{"compound": "ZnPbS2", "space_group": "P-4m2", "system": "on the lattice of CdZnS2", "method": "r²SCAN", "average electron effective mass [m₀]": 0.43}